formula  symmetry  case  functional  work function [eV]
BaCuGe3  -  (100)-oriented film, roughly 9 angstroms thick, using the ordered phase's crystallographic axes, outermost copper atoms replaced by gold  DFT-PBEsol  3.67
Ba2SrZn  -  (110)-oriented film, thickness ~8 Å, La replacing the outermost Ba atoms  vdW-DF2  3.12
NaFeP  P4/nmm  (101) surface, 9.8 Å film  DFT (r2SCAN)  3.78
PtCu4Ga  P-3m1  (10-10) surface, 3.6 Å film  DFT-PBEsol  4.57
Ti3Nb2C4  C2/m  (001) surface, 19.6 Å film  DFT (r2SCAN)  3.42
(11-20)-oriented rhombohedral SrAu2Cu surface  R-3m, rhombohedral  11.1 Å thick layer  DFT (LDA)  3.98
(100)-oriented tetragonal MgPt5Ag2 surface  I4/mmm, tetragonal  9.8 Å thick layer  hybrid DFT (HSE06)  4.86
(010)-oriented orthorhombic Au2Al surface  Cmc2_1, orthorhombic  4.4 Å thick layer  BEEF-vdW  4.80